Simulation summary

transition-state theory on optB88-vdW//r2SCAN+rVV10 gives (tert-butylimido)tris(dimethylamido)tantalum adsorbed on a full inhibitor layer of aniline (bound by aniline → C6H6N* + ½ H2; 1.9 per nm²), less one molecule per cell, on clean (0001) facet of Ru (in-plane cell area 1.57 nm²) (remark: not checked against measurements; with estimated vibrations) a Arrhenius activation energy of molecular desorption (250 °C) of 2.37 eV, a log10 of the rate constant of molecular desorption in s⁻¹ (150 °C) of -4.6, a log10 of the rate constant of molecular desorption in s⁻¹ (250 °C) of 0.8 and a log10 of the rate constant of molecular desorption in s⁻¹ (350 °C) of 4.4. transition-state theory on r2SCAN+rVV10 gives tris(dimethylamino)(methyl)silane adsorbed on amorphous Si3N4 surface with 4.3 NH2 nm⁻² and 4.3 NH nm⁻² (in-plane cell area 1.16 nm²) (remark: not checked against measurements; one patch of a glass that a learned potential made; the slab has a lower form) a Arrhenius activation energy of molecular desorption (250 °C) of 0.69 eV, a log10 of the prefactor of molecular desorption in s⁻¹ (250 °C) of 18.4, a log10 of the rate constant of molecular desorption in s⁻¹ (150 °C) of 10.1, a log10 of the rate constant of molecular desorption in s⁻¹ (250 °C) of 11.7 and a log10 of the rate constant of molecular desorption in s⁻¹ (350 °C) of 12.8.